First-principles data

Ti8CN3 (C222, no. 21), +1.2% biaxial strain in the (001) plane by PET-MAD-S 1.6 (machine-learned potential) -> strain energy E_s 3.465 meV per atom, mean in-plane stress (negative in compression) 3.629 GPa
Cd5HgS3Te3 (P3m1, no. 156), -1% biaxial strain in the (11-20) plane by r2SCAN -> strain energy E_s 1.418 meV per atom, mean in-plane stress (negative in compression) -0.652 GPa
BiSb3Se6 (R3m, no. 160), -4.5% biaxial strain in the (0001) plane by PET-OMat-S+D3(BJ) (machine-learned potential) -> strain energy E_s 24.32 meV per atom, mean in-plane stress (negative in compression) -3.263 GPa
MnFeNi6 (P4/mmm, no. 123), +1% biaxial strain in the (100) plane by MEAM (force field) -> strain energy E_s 1.653 meV per atom, mean in-plane stress (negative in compression) 2.320 GPa
ordered In0.5Ga0.5S0.25Se0.75 (P3m1, no. 156), -3% uniaxial strain along [11-20], other dimensions held by PBEsol+D3 -> strain energy E_s 6.011 meV per atom, uniaxial stress (+ tensile, − compressive) -2.618 GPa
ordered MoS0.5Te1.5 (Imm2, no. 44), -0.5% biaxial strain in the (010) plane by r²SCAN+rVV10 -> strain energy E_s 0.758 meV per atom, mean in-plane stress (negative in compression) -0.897 GPa
ordered Sn0.25Ge0.25Si0.5O2 (Immm, no. 71), +2% uniaxial strain along [100], other dimensions held by rigid-ion Morse (force field) -> strain energy E_s 5.542 meV per atom, uniaxial stress (+ tensile, − compressive) 9.061 GPa
gray As (R-3m, no. 166), -2.4% uniaxial strain along [1-100] by PBE+D4 -> strain energy E_s 4.054 meV per atom, uniaxial stress (+ tensile, − compressive) -2.690 GPa